{"compound": "gaseous Pd(OH)(Me-amd)", "system": "name: (N,N'-dimethylacetamidinato)(hydroxo)palladium", "method": "binary-encounter-Bethe (BEB) theory on Hartree-Fock orbitals with an ωB97M-V threshold", "remark": "not checked against measurements", "peak total electron-impact ionization cross section [Å²]": 20.4, "electron energy at the peak of the ionization cross section [eV]": 84}
{"compound": "gaseous BCl2(hfac)", "system": "name: dichloro(hexafluoroacetylacetonato)borane", "method": "binary-encounter-Bethe (BEB) theory on Hartree-Fock orbitals with an ωB97M-V threshold", "remark": "this method missed its lab check", "peak total electron-impact ionization cross section [Å²]": 21.3}
{"compound": "gaseous LaCl3(OMe2)", "system": "name: trichloro(dimethyl ether)lanthanum", "method": "binary-encounter-Bethe (BEB) theory on G0W0 levels//ωB97X-D3(BJ)", "remark": "not checked against measurements", "peak total electron-impact ionization cross section [Å²]": 23.5, "electron energy at the peak of the ionization cross section [eV]": 70}
{"compound": "gaseous TaCl3(OiPr)", "system": "name: trichloro(isopropoxo)tantalum", "method": "binary-encounter-Bethe (BEB) theory on G0W0 levels//ωB97X-D3(BJ)", "remark": "not checked against measurements", "peak total electron-impact ionization cross section [Å²]": 25.1, "electron energy at the peak of the ionization cross section [eV]": 72}
{"compound": "gaseous Ru(allyl)Cl(CO)", "system": "name: (allyl)(carbonyl)chlororuthenium", "method": "binary-encounter-Bethe (BEB) theory on G0W0 levels//ωB97X-D3(BJ)", "remark": "not checked against measurements", "peak total electron-impact ionization cross section [Å²]": 20.4, "electron energy at the peak of the ionization cross section [eV]": 75}
{"compound": "gaseous SiHBrI2", "system": "name: bromodiiodosilane", "method": "binary-encounter-Bethe (BEB) theory on Hartree-Fock orbitals with an ωB97M-V threshold", "remark": "this method missed its lab check", "peak total electron-impact ionization cross section [Å²]": 17.1}
{"compound": "gaseous Ni(PH3)", "system": "name: (phosphine)nickel", "method": "binary-encounter-Bethe (BEB) theory on Hartree-Fock orbitals with an ωB97M-V threshold", "remark": "not checked against measurements; its ionization threshold is unsure", "peak total electron-impact ionization cross section [Å²]": 9.86}
{"compound": "gaseous Ge(CF3)", "system": "name: (trifluoromethyl)germanium", "method": "binary-encounter-Bethe (BEB) theory on G0W0 levels//ωB97X-D3(BJ)", "remark": "this method missed its lab check", "peak total electron-impact ionization cross section [Å²]": 8.51}
{"compound": "gaseous Ru(Me-amd)2(CO)", "system": "name: carbonylbis(N,N'-dimethylacetamidinato)ruthenium", "method": "binary-encounter-Bethe (BEB) theory on G0W0 levels//ωB97X-D3(BJ)", "remark": "not checked against measurements", "peak total electron-impact ionization cross section [Å²]": 43.6, "electron energy at the peak of the ionization cross section [eV]": 74}
{"compound": "gaseous PGMEA", "system": "name: 1-methoxy-2-propyl acetate", "method": "binary-encounter-Bethe (BEB) theory on G0W0 levels//ωB97X-D3(BJ)", "remark": "this method missed its lab check", "peak total electron-impact ionization cross section [Å²]": 20.7}
{"compound": "gaseous TiCp2", "system": "name: bis(cyclopentadienyl)titanium", "method": "binary-encounter-Bethe (BEB) theory on G0W0 levels//ωB97X-D3(BJ)", "remark": "not checked against measurements", "peak total electron-impact ionization cross section [Å²]": 29.2, "electron energy at the peak of the ionization cross section [eV]": 71}
{"compound": "gaseous SiH2FCl", "system": "name: chlorofluorosilane", "method": "binary-encounter-Bethe (BEB) theory on G0W0 levels//ωB97X-D3(BJ)", "remark": "this method missed its lab check", "peak total electron-impact ionization cross section [Å²]": 7.68}